Simulation summary

At the HSEsol level, MgCd₂O₃ [C2/m] shows a magnetic moment per atom of 0.0 μB per atom. At the r2SCAN meta-GGA level, ScMnB₂ [Pnma] shows a magnetic moment per atom of 0.0 μB per atom.